crystal & symmetry & case & method & remark & result \\
\hline
the reaction SiCl2I2* → SiClI2* + Cl* on Si-terminated tetragonal MoSi2(112) & - & - & optB88-vdW//rev-vdW-DF2 & not checked against measurements; an adsorbate has partly split & reaction energy with each species adsorbed separately -1.15 eV \\
N(Si)2 dangling-bond defect near the Si(001)/Si$_3$N$_4$ interface & - & 0.1 Å into the Si from interface 2, total charge 0, reaction: N• + H2 → N-H + H & hybrid DFT (HSE06) & one path at one site in one model; the released atom ends up bonded, not free; not checked against measurements & energy barrier from the initial state to the transition state 0.08 eV \\
CH$_3$CHCHC* dissociation into CH$_2$CHCHC* and H* on the Si-terminated C49-TiSi$_2$(021) surface (a < c < b) & - & - & r2SCAN+rVV10//rev-vdW-DF2 & not checked against measurements & reaction energy with each species adsorbed separately -0.08 eV \\
monoclinic HfO2 & P21/c & C on O's site next to Nb on Hf's site, charge +2, at a 3-fold site of O, C1 symmetry, local vibrational mode: the only one, mainly a stretch of O-C & DFT (r2SCAN) & its lab check passed, but had no case like this & harmonic wavenumber 960 cm-1; ω$_{harm}$ (¹²C → ¹³C at the defect's C) 938 cm-1; ω$_{harm}$ (¹⁶O→¹⁸O, one O at 1.42 Å from defect C) 943 cm-1 \\
the reactant complex of the gas-phase oxidative addition Rh(MeCp) + SiH2Cl2 → Rh(SiH2Cl)(MeCp)Cl & - & triplet & r2SCAN-D4//ωB97X-D3(BJ) & not checked against measurements & 298 K enthalpy referenced to the isolated reactants -181.1 kJ/mol \\
P21/c-phase ZrO$_2$ with 3.12% of cation sites Y, 3.12% of cation sites Ga and 1.56% of O sites vacant to compensate charge & - & zero stress, one Zr$_{30}$YGaO$_{63}$ special quasirandom structure (SQS) & r2SCAN+rVV10 & - & beta angle of the monoclinic unit cell 99.2 °; unit-cell volume per cation site 35.13 Å^3 \\
hydroxylated (0001) surface of α-Al$_2$O$_3$ with a bridging OH density of 15.3 nm⁻² & - & Cl atom (in Cl2Ti; bonded to Ti; one of 2 alike) of the adsorbed product of the step O-H* + O-TiCl3* → (O)2TiCl2* + HCl (earlier: TiCl4 binds at O-H and loses Cl as HCl), surface coverage 0.73 nm⁻² & PBEsol ΔSCF on r2SCAN+rVV10 geometries & not checked against measurements; the product may have lower forms & Cl 2p3/2 XPS chemical shift referenced to the Cl atom bonded to Ti in the free TiCl$_4$ molecule -3.68 eV \\
reaction Rh(C2H4)2(Cp)* → Rh(C2H4)2* + (Cp)* on Rh(111) & - & - & r2SCAN+rVV10//rev-vdW-DF2 & the same calculation in rev-vdW-DF2 missed its lab check; the path may rise further; only an estimate, as no saddle converged; the slab's lower magnetic state isn't used & activation energy from the adsorbed reactant 0.61 eV; E$_a$,app (from the gas-phase reactant) -1.16 eV \\
SiBr$_2$(CH$_3$)$_2$(ads) on Mo(110) & - & - & optB88-vdW//rev-vdW-DF2 & the same calculation in rev-vdW-DF2 missed its lab check on binding energies & ΔG$_{ads}$ (harmonic approximation, 200 °C, 10 Pa) 0.25 eV; ΔG$_{ads}$ (harmonic approximation, 300 °C, 10 Pa) 0.50 eV; ΔG$_{ads}$ (harmonic approximation, 400 °C, 10 Pa) 0.75 eV \\
aqueous equilibrium [In(H2O)6]³⁺ + CN⁻ ⇌ [In(CN)(H2O)6]²⁺ & - & ligand, in any protonation state: cyanide & ωB97M-V/SMD//B3LYP-D4 with no outer waters & this method missed its lab check; the method's mean absolute error on like measurements is 8.1 log units & log10 of the stability constant at 25 °C 12.4; standard molar Gibbs energy of reaction at 25 °C -70.6 kJ/mol \\
rhodium monosilicide & Pnma & Si excess of 0.2 at.% & PBEsol + transition-state theory with r2SCAN vibrations & the same calculation in r2SCAN missed its lab check on diffusion in compounds; a lower path may exist & E$_a$ of the net-transport (non-tracer) diffusivity of Rh along b at 300 °C 2.93 eV; log₁₀(D$_b$ / cm² s⁻¹) for net Rh transport at 100 °C (non-tracer) -44.0; log₁₀(D$_b$ / cm² s⁻¹) for net Rh transport at 300 °C (non-tracer) -30.2; log₁₀(D$_b$ / cm² s⁻¹) for net Rh transport at 400 °C (non-tracer) -26.4 \\
the gas-phase dissociative ionization e⁻ + COBr2 → CBr2 + O⁺ + 2 e⁻ & - & - & CCSD(T)//ωB97X-D3(BJ) & not checked against measurements & reaction threshold energy from thermochemistry at 0 K 20.68 eV \\
(101)-oriented α-cristobalite SiO$_2$ with a single-silanol surface concentration of 4.9 × 10¹⁴ cm⁻² & - & Si atom (in Cl2Si; bonded to 2 Cl, and to O of the surface) of the adsorbed product of the step O-Si(nPr)Cl2* + H → O-SiCl2* + C3H8 (earlier: Si(nPr)Cl3 binds at O-H and loses Cl as HCl), surface coverage 0.61 nm⁻² & r2SCAN ΔSCF on r2SCAN+rVV10 geometries & not checked against measurements; the product may have lower forms & core-level Si 2p3/2 binding-energy shift (relative to Si bonded to C and 3 Cl in gaseous Si(nPr)Cl3) -0.02 eV; initial-state part of the Si 2p3/2 shift (relative to Si bonded to C and 3 Cl in gaseous Si(nPr)Cl3) 0.37 eV; final-state (screening) part of the Si 2p3/2 shift (relative to Si bonded to C and 3 Cl in gaseous Si(nPr)Cl3) -0.39 eV \\
unsupported (101) nanosheet comprising 5 cationic layers of t-Hf$_{0.5}$Zr$_{0.5}$O$_2$ (P42/nmc) & - & 3.6 x 3.6 x 5.2 Å reference cell for hkl, interleaved Hf and Zr planes, top and bottom surfaces each with 4 HF adsorbed per 45 Å² cell & r2SCAN+rVV10 & not checked against measurements; it may have no barrier to the lower form; sensitive to the arrangement of H; only metastable & average bond length d$_{avg}$ in cation layer 1 counted from the side where the vacuum level is higher 2.090 Å; average bond length d$_{avg}$ in cation layer 2 counted from the side where the vacuum level is higher 2.145 Å; average bond length d$_{avg}$ in cation layer 3 counted from the side where the vacuum level is higher 2.146 Å; average bond length d$_{avg}$ in cation layer 4 counted from the side where the vacuum level is higher 2.146 Å; average bond length d$_{avg}$ in cation layer 5 counted from the side where the vacuum level is higher 2.091 Å \\
Bi$_3$Sr$_4$ & I$\bar{4}$3d & after r2SCAN structural relaxation & hybrid DFT (HSE06) & without dispersion, so weakly bound layers or chains may lie too far apart & areal ballistic conductance for transport normal to the (001) plane 0.187 ×10¹⁵ S/m²; areal ballistic conductance for transport normal to the (110) plane 0.182 ×10¹⁵ S/m²; areal ballistic conductance for transport normal to the (111) plane 0.181 ×10¹⁵ S/m² \\
ligand-exchange pathway from GaF$_3$ + Si$_2$H$_6$ to GaHF$_2$ + SiH$_3$SiH$_2$F in the gas phase & - & - & CCSD(T)//ωB97X-D3(BJ) & not checked against measurements; its basis overbinds saddles with such heavy atoms, so the barrier is probably too low & activation enthalpy at 298 K relative to the separated reactants on the singlet surface 9.1 kJ/mol \\
the gas-phase dissociation GaH2(NEtMe)⁻ → GaH2 + NEtMe⁻ & - & - & ωB97M-V//ωB97X-D3(BJ) & not checked against measurements; the ion is at best metastable & ΔE$_{diss}$(0 K) 2.76 eV \\
tetragonal zirconium oxide & - & Si substituting for Zr, at the chemical-potential limit giving the lowest formation energy, Δμ(Si) = -7.19 eV, Δμ(Zr) = -8.96 eV (elemental references) & r2SCAN with HSE06 band edges & not checked against measurements & formation energy at the VBM for charge state +3 -2.72 eV; formation energy at the VBM for charge state 0 1.39 eV; formation energy at the VBM for charge state -1 8.04 eV; formation energy at the VBM for charge state -2 13.29 eV; defect formation energy E^f for a mid-gap Fermi level 1.39 eV \\
Mo$_3$Al$_8$ & C2/m & paired Al and Mo vacancies, unit cell angle β = 101° & DFT (PBEsol) & the same calculation in r2SCAN missed its lab check on diffusion in compounds & effective defect formation energy in the stoichiometric compound at 300 °C 2.98 eV \\
Σ11 (332)[1-10] symmetric tilt grain boundary in rock-salt ZrN & - & - & DFT (r2SCAN) & a lower structure may exist & distance from the centre of the largest interstitial void to the nearest atomic nucleus 2.34 Å \\
dissociation of adsorbed SiF2I2 into adsorbed SiFI2 and F on the Ni/Si-terminated NiSi(111) surface & - & - & optB88-vdW//rev-vdW-DF2 & not checked against measurements & reaction energy with each species adsorbed separately -1.38 eV \\
gas-phase dissociative ionization e⁻ + SiH3(NsBu2) → SiH2(NsBu2) + H⁺ + 2 e⁻ & - & - & B2GP-PLYP-D3(BJ)//ωB97X-D3(BJ) & not checked against measurements & reaction threshold energy from thermochemistry at 0 K 17.26 eV \\
V_O–N complex near the a-Al$_2$O$_3$/a-In$_3$GaZn$_2$O$_8$ interface & - & depth in a-Al$_2$O$_3$ = 0.4 Å, relative to interface 2 & HISS & one site in one model; a metastable level in HSE06; the same calculation in HSE06 missed its lab check & E$_t$ − E$_v$ (0/-1), a-In$_3$GaZn$_2$O$_8$ 1.93 eV \\
bare Ru(0001) & - & reaction Hf(MeCp)2Me(OMe) → C14H19HfO* + H* (by C-H scission; Hf(MeCp)2Me(OMe) = methoxo(methyl)bis(methylcyclopentadienyl)hafnium) at a full inhibitor layer of butanethiol (bound by BuSH → C4H9S* + ½ H2; 5.7 per nm²), 1.57 nm² cell, gas at 10 Pa & transition-state theory on rev-vdW-DF2//r2SCAN+rVV10 & not checked against measurements; a surface atom is drawn up, over an unknown barrier; from a constrained structure, not a true saddle; the inhibitors move aside, over an unknown barrier; with estimated vibrations & log10 of the first-order rate constant for reaction of the adsorbed species, in s⁻¹, at 250 °C -54.0 \\